DFT results

Q: What does r2SCAN give for a Ga atom (bonded to 4 O at 1.84 to 1.88 Å) in InGaZnO₄ (amorphous) (undefected host, quenched structure no. 5) (remark: such values missed their lab check; a learned potential made the glass)?
A: The C_Q (e²qQ/h) of ⁷¹Ga is 8.8 MHz and the EFG asymmetry parameter η is 0.55.